First-principles data

## ZrNb3C4 (space group R-3m)
r2SCAN results
bulk elastic modulus: 291 GPa

## HfZrS3 (space group C2/m, monoclinic)
r2SCAN results
bulk elastic modulus: 87 GPa

## ordered ZnGa2GeAs0.8P3.2 (space group I-4, tetragonal)
r2SCAN results
bulk elastic modulus: 83 GPa

## Nd6ScMg22 (space group R3m, rhombohedral)
r2SCAN results
bulk elastic modulus: 41 GPa

## CsLi2TlTiO4 (space group Ima2, orthorhombic)
r2SCAN+rVV10 results
bulk elastic modulus: 45 GPa

## NiBe3Zn2 (space group R-3m, rhombohedral)
r2SCAN results
bulk elastic modulus: 140 GPa

## CaY8PtTe8 (space group R-3, rhombohedral)
r2SCAN+rVV10 results
bulk elastic modulus: 55 GPa

## Gd12Mg3Al10Si6O48 (space group R-3, rhombohedral)
r2SCAN results
bulk elastic modulus: 165 GPa